Calculated properties

Compound & Symmetry & Case & Method & Remark & Lattice constant b [Å] \\
\hline
CuScF4 & Cmmm & at 1 GPa & PBEsol & doubtful & 7.220 \\